DFT results

Compound & System & Method & Remark & ¹¹⁵In quadrupolar coupling constant C_Q [MHz] \\
\hline
a-InGaZnO₄ at a low density of 5.53 g/cm³ & In atom (bonded to 6 O; to 5 O without the defect; 3.78 Å from the defect) at interstitial H (charge -1; as H on metal; nearest metals Ga at 1.7 Å, Zn at 1.8 Å, Zn at 2.1 Å, Zn at 3.3 Å and Ga at 3.7 Å) & LAK on r²SCAN geometries & such values missed their lab check, which had only other elements; a learned potential made the glass; usually not the lowest form at this charge; includes a lasting rearrangement of the glass & 333 \\
amorphous In₂O₃ & In atom (bonded to 6 O; 2.64 Å from the defect) at interstitial H (charge -1; as H on metal; nearest metals In at 1.9 Å, In at 1.9 Å, In at 2.6 Å, In at 2.6 Å and In at 3.8 Å) & HSE06 on r²SCAN geometries & such values missed their lab check, which had only other elements; a learned potential made the glass; usually not the lowest form at this charge & 235 \\